HSE06 gives monoclinic VRbOBr4 (C2, no. 5) a shear modulus (VRH average) of 2.49 GPa, a polycrystalline Young's modulus (Hill) of 6.21 GPa, a VRH Poisson's ratio of 0.247, a polycrystalline longitudinal sound velocity of 1.488 km/s, a S-wave velocity of the polycrystalline material of 0.862 km/s and a Debye characteristic temperature from elastic data of 88.42 K.